Computed values

Within r2SCAN+rVV10 with HSE06 band edges, the Ge vacancy in Cu2CdGeTe2Se2 (C2, No. 5) (remark: further charges may be stable) is found to have a ZPL (h⁺ capture at q = +1) of 0.41 eV, a structural relaxation energy after a defect of charge +1 captures a hole of 0.16 eV, a mean energy of the phonons coupled to hole capture by a centre of charge +1 of 11 meV, a lower limit of the Huang-Rhys parameter for hole capture at q = +1 of 14.7, a ΔE_b (classical, nonradiative hole capture, q = +1) of 0.10 eV and a free-to-bound emission peak (radiative hole capture, initial q = +1) of 0.25 eV.